First-principles data

At the PET-OMat-S (machine-learned potential) level, ordered Ga0.5Al0.5P0.5Sb0.5 (space group R3m) shows a bulk modulus K of 58 GPa. At the PET-OMat-S+D3(BJ) (machine-learned potential) level, the gallium aluminum antimonide Ga5AlSb6 (space group C222) shows a bulk modulus K of 49 GPa.